First-principles data

| Compound | Space group | Theory | Result |
|---|---|---|---|
| monoclinic ZrKSe2F | P21/m, monoclinic | hybrid DFT (HSE06) | computed lowest direct bandgap 1.94 eV; computed Eg^SOC 1.88 eV |
| SrCoN | P42/mmc | hybrid DFT (HSE06) | computed lowest direct bandgap 0.62 eV |
| Mg4CdS5 | I-4m2 | DFT (r2SCAN) | computed lowest direct bandgap 3.25 eV |
| CaNiSbO(PO4)2 | Pnma | hybrid DFT (HSE06) | computed lowest direct bandgap 2.31 eV; computed Eg^SOC 0.64 eV |
| monoclinic AgRuCsH6 | Cm, monoclinic | DFT (r2SCAN) | computed lowest direct bandgap 1.85 eV |
| orthorhombic PdNaCsAs2 | Cmcm, orthorhombic | hybrid DFT (HSE06) | computed lowest direct bandgap 1.43 eV; computed Eg^SOC 1.35 eV |
| triclinic PdRbHCl6 | P-1, triclinic | hybrid DFT (HSE06) | computed lowest direct bandgap 2.33 eV; computed Eg^SOC 2.06 eV |
| rhombohedral NiSrF6 | R-3m, rhombohedral | GW (G0W0 from r2SCAN) | computed lowest direct bandgap 4.95 eV; quasiparticle renormalization factor Z at the VBM 0.71; quasiparticle weight at the conduction band minimum 0.72; computed Eg^SOC 4.90 eV; computed smallest same-k valence-to-conduction gap with SOC 4.95 eV |
| hexagonal UCsTe2 | P63/mmc, hexagonal | hybrid DFT (HSE06) | computed lowest direct bandgap 1.17 eV |
| rhombohedral NaSn2As3O12 | R-3c, rhombohedral | hybrid DFT (HSE06) | computed lowest direct bandgap 4.11 eV; computed Eg^SOC 4.11 eV; computed smallest same-k valence-to-conduction gap with SOC 4.11 eV |
| rhombohedral VAg3Se3S | R3m, rhombohedral | GW (G0W0 from r2SCAN) | computed lowest direct bandgap 1.82 eV; quasiparticle renormalization factor Z at the VBM 0.74; quasiparticle weight at the conduction band minimum 0.67; computed Eg^SOC 1.55 eV; computed smallest same-k valence-to-conduction gap with SOC 1.82 eV |
| SnGeO3 | R-3 | GW (G0W0 from r2SCAN) | computed lowest direct bandgap 4.68 eV; quasiparticle renormalization factor Z at the VBM 0.80; quasiparticle weight at the conduction band minimum 0.82; computed Eg^SOC 3.62 eV; computed smallest same-k valence-to-conduction gap with SOC 4.67 eV |
| triclinic CrRbBr3 | P-1, triclinic | r2SCAN+U+rVV10 | computed lowest direct bandgap 1.35 eV |
| monoclinic NbFeTe3 | P21/m, monoclinic | hybrid DFT (HSE06) | computed lowest direct bandgap 0.47 eV |
| K2Au2PaTe4 | C2/m | hybrid DFT (HSE06) | computed lowest direct bandgap 1.38 eV |
| monoclinic SnTlRbSe3 | C2/m, monoclinic | r2SCAN+rVV10 | computed lowest direct bandgap 1.90 eV; computed Eg^SOC 1.61 eV |
| monoclinic TaMnLi3O6 | C2, monoclinic | hybrid DFT (HSE06) | computed lowest direct bandgap 4.00 eV; computed Eg^SOC 3.79 eV |
| Mg2ZnAs2 | P3m1 | hybrid DFT (HSE06) | computed lowest direct bandgap 1.42 eV; computed Eg^SOC 1.07 eV |
| Fr3PtO4 | I4/mmm | hybrid DFT (HSE06) | computed lowest direct bandgap 2.04 eV |
| Tl3RuCl7 | Cm | r2SCAN+rVV10 | computed lowest direct bandgap 0.40 eV; computed Eg^SOC 0.33 eV |
| LuBiO4 | P2/c | GW (G0W0 from r2SCAN) | computed lowest direct bandgap 2.10 eV; quasiparticle renormalization factor Z at the VBM 0.71; quasiparticle weight at the conduction band minimum 0.76; computed Eg^SOC 2.01 eV; computed smallest same-k valence-to-conduction gap with SOC 2.06 eV |
| C8H4CuN4NiS4 | P42/mmc | hybrid DFT (HSE06) | computed lowest direct bandgap 1.49 eV |
| trigonal MgCuF6 | P312, trigonal | hybrid DFT (HSE06) | computed lowest direct bandgap 1.80 eV |
| PbTiO3 | Imma | DFT (r2SCAN) | computed lowest direct bandgap 1.87 eV; computed Eg^SOC 1.83 eV |